Computed values

Al2O3 (amorphous) on (11-20) ZnO, Al atom (bonded to 5 O at 1.81 to 1.94 Å; 5.3 Å into the amorphous Al2O3 from the interface) in a stack | r2SCAN ΔSCF on HSE06 geometries (remark: atoms' shifts narrowly missed their lab check; one small model of the interface; the frozen core made Al's shifts 12% off in test molecules) | Al 2p core-electron binding energy shift (ΔCEBE), with the a-Al2O3 interior average set to zero 0.02 eV
a-Al2O3/a-SiO2 stack, Al atom (bonded to 4 O at 1.75 to 1.85 Å; 3.6 Å from the defect's centre; 1.5 Å into the amorphous Al2O3 from the interface) at interstitial H (charge +1; 4.0 Å into the amorphous Al2O3 from the interface) in a stack | r2SCAN ΔSCF on HSE06 geometries (remark: atoms' shifts narrowly missed their lab check; one small model of the interface; the frozen core made Al's shifts 12% off in test molecules) | ΔEB(Al 2p) referenced to the average line position inside the a-Al2O3 layer without the defect 1.14 eV
α-Al2O3 in R-3c, #167, defect pair of O-site C and O-site Cl (C_O–Cl_O), charge +1, atom: Al with 3 O at 1.74 to 1.80 Å, 1 C at 2.03 Å and 1 Cl at 2.16 Å, 2.0 Å from the defect | PBEsol ΔSCF on r2SCAN geometries (remark: such values missed their lab check, which had only other elements) | Al 2p XPS chemical shift relative to the defect-free host 0.01 eV
Al2O3 on (0001)-oriented Al0.25Ga0.75N, Al atom (bonded to 3 O at 1.77 to 1.81 Å and 1 N at 1.89 Å; 1.0 Å into the amorphous Al2O3 from the interface at the N face (000-1) of Al0.25Ga0.75N) in a stack | HSE06 ΔSCF (remark: atoms' shifts narrowly missed their lab check; one small model of the interface; the glass has partly ordered; the frozen core made Al's shifts 12% off in test molecules; includes this model's interface dipole) | Al 2p chemical shift from the average binding energy in the bulk-like region of the Al0.25Ga0.75N 1.01 eV
Al0.25Ga0.75N grown pseudomorphically on GaN(0001), Al atom (bonded to 4 N at 1.85 to 2.13 Å; 2.0 Å from the defect's centre; 0.7 Å into the Al0.25Ga0.75N from the interface at the Ga face (0001) of GaN) at interstitial H (charge +1; 2.7 Å into the Al0.25Ga0.75N from the interface at the Ga face (0001) of GaN) in a stack | PBEsol ΔSCF on HSE06 geometries (remark: atoms' shifts narrowly missed their lab check; one small model of the interface; the alloy is an ordered stand-in; the frozen core made Al's shifts 12% off in test molecules) | Al 2p binding energy minus its average over interior sites of the Al0.25Ga0.75N without the defect 0.93 eV | initial-state Al 2p CLS vs. the mean line of the defect-free Al0.25Ga0.75N interior 0.99 eV | screening part of ΔBE(Al 2p) vs. avg. BE inside defect-free Al0.25Ga0.75N -0.06 eV
amorphous Al2O3 on amorphous InGaZnO4, Al atom (bonded to 4 O at 1.75 to 1.80 Å; 3.2 Å from the defect's centre; 0.4 Å into the amorphous Al2O3 from the interface) at interstitial H (charge +1; 2.2 Å into the amorphous InGaZnO4 from the interface) in a stack | HSE06 ΔSCF (remark: atoms' shifts narrowly missed their lab check; one small model of the interface; includes a wider rearrangement of the stack; the frozen core made Al's shifts 12% off in test molecules) | Al 2p binding energy shift with respect to the same atom without the defect 0.55 eV
monoclinic HfO2(001) film with Ti3AlC(001) top and bottom electrodes, Al atom (bonded to 1 O at 1.90 Å and 7 Ti at 2.73 to 3.10 Å; in the electrode's outer plane) in a stack | LAK ΔSCF on r2SCAN geometries (remark: atoms' shifts narrowly missed their lab check; one small model of the interface; the stack's own moments are left out; the frozen core made Al's shifts 12% off in test molecules) | Al 2p CLS vs. mean BE inside the electrode 0.70 eV
monoclinic ZrO2, defect pair of Zr-site Al and O-site F (Al_Zr–F_O), charge 0, on the O site with 3 Zr at 2.05 to 2.16 Å, atom: Al with 5 O at 1.84 to 2.00 Å and 1 F at 2.36 Å, part of the defect | HSE06 ΔSCF on r2SCAN geometries (remark: such values missed their lab check, which had only other elements) | Al 2p XPS chemical shift vs. Al on the Zr site (q = -1) 0.29 eV